First-principles data

[r²SCAN] Mg7S2Se2Te3 (space group R3m, no. 160): hole eff. mass (directional harmonic avg.) = 0.555 m_e
[r²SCAN] Cd7MgS4Se4 (space group P3m1, no. 156): enthalpy of formation = -0.9 eV/atom